Computed values

Ta2Mo2C3(10-17) surface (space group R-3m) | DFT-r2SCAN | surface energy 1.85 J/m2
Ti3PtN(11-23) surface (space group R-3c) | DFT-r2SCAN | surface energy 2.42 J/m2
Na13Cd3(211) surface (space group Amm2) | r2SCAN+rVV10 | surface energy 0.33 J/m2
La2B4O9 (space group P-1), (010) surface | r2SCAN+rVV10 | surface energy 1.02 J/m2
Sc2Ni4Ga3(0001) surface (space group R-3m) | DFT-r2SCAN | surface energy 1.35 J/m2
CsSn2Bi2 (space group I4/mmm), (116) surface | r2SCAN+rVV10 (remark: perhaps lowered by a distortion) | surface energy 0.30 J/m2
In3AsSe3 (space group Cm), (100) surface | r2SCAN+rVV10 (remark: may be polar) | surface energy 0.62 J/m2
indium monotelluride (InTe) (space group Fm-3m), (100) face | r2SCAN+rVV10 | surface energy 0.38 J/m2